Simulation summary

Crystal & Case & Functional & Remark & Result \\
\hline
(101) face of α-cristobalite (SiO2) bearing 4.9 silicon–hydrogen bonds per square nanometer & reaction HfCp(NMe2)3 → Hf(C5H5)(NMe2)2* + NMe2* (opening one of the surface's Si-O bonds; HfCp(NMe2)3 = (cyclopentadienyl)tris(dimethylamido)hafnium), 1.63 nm² periodic slab, gas held at 10 Pa & transition-state theory on ωB97M-V//r2SCAN+rVV10 & r2SCAN+rVV10 missed its lab check on sticking probabilities; a lower path may exist; with estimated vibrations & decadic logarithm of the rate coefficient in s⁻¹ for reaction out of the adsorbed state at 250 °C -14.7 \\
amorphous HfO2 with 6.7 OH per nm² & reaction O-H* + Hf(MeCp)2Me2 → O-Hf(MeCp)Me2* + MeCpH (Hf(MeCp)2Me2 = dimethylbis(methylcyclopentadienyl)hafnium) at a full inhibitor layer of acetylacetone (enol) (bound by Hacac + OH* → C5H7O2* + H2O; 3.3 per nm²), 1.19 nm² cell, gas at 10 Pa & transition-state theory on HSE06-D3(BJ)//r2SCAN+rVV10 & not checked against measurements; from a constrained structure, not a true saddle; one patch of a glass that a learned potential made; with estimated vibrations & decadic logarithm of the rate coefficient in s⁻¹ for reaction out of the adsorbed state at 250 °C -35.0 \\
bare W(110) & reaction [C4H9S]* + MoOF4 → F* + [C4H9S]MoOF3* at a full inhibitor layer of butanethiol (bound by BuSH → C4H9S* + ½ H2; 6.1 per nm²), 1.48 nm² cell, gas at 10 Pa & transition-state theory on optB88-vdW//r2SCAN+rVV10 & not checked against measurements; from a constrained structure, not a true saddle; the adsorbed precursor is ionized, so this holds only at about one per cell; the top may be a constrained point on the way into the layer; with estimated vibrations & decadic logarithm of the rate coefficient in s⁻¹ for reaction out of the adsorbed state at 400 °C -5.2 \\
bare (0001) face of ruthenium & reaction HfCp(NMe2)3 → C11H22HfN3* + H* (by C-H scission; HfCp(NMe2)3 = (cyclopentadienyl)tris(dimethylamido)hafnium) at a full inhibitor layer of octylphosphonic acid (bound by OctPO3H2 → PC8H18O3* + ½ H2; 5.7 per nm²), less one molecule per cell,, 1.57 nm² periodic slab, gas held at 10 Pa & transition-state theory on optB88-vdW//r2SCAN+rVV10 & not checked against measurements; from a constrained structure, not a true saddle; the inhibitors move aside, over an unknown barrier; the reference layer relaxed to a lower form; with estimated vibrations & decadic logarithm of the rate coefficient in s⁻¹ for reaction out of the adsorbed state at 250 °C -60.0 \\